When SrSbF5 (Pbcm) is calculated with r2SCAN+rVV10, the net magnetization is 0.00 Bohr magnetons per atom.